SevenNet-l3i5 (machine-learned potential) gives ZrIr4Al [F-43m] a lowest zone-centre optic mode frequency (negative when imaginary) of -52.84 cm⁻¹.
MACE-MPA-0 (machine-learned potential) gives Na₃Li₃P₂ (sodium lithium phosphide) [No. 47] a formation energy from the elements of -0.36 eV atom⁻¹.
LDA predicts that YGa2AlN4 [Cm] (remark: doubtful: it includes the strain energy of another functional's geometry) has a formation energy from the elements of -1.14 eV atom⁻¹.
PET-OMAD-S+D3(BJ) (machine-learned potential) predicts that Sb₂Te₃ [No. 62] has a formation energy from the elements of -0.08 eV atom⁻¹. Experiment gives Sb2Te3 (rhombohedral, R-3m) a formation enthalpy of -56.5 kJ/mol (298 K).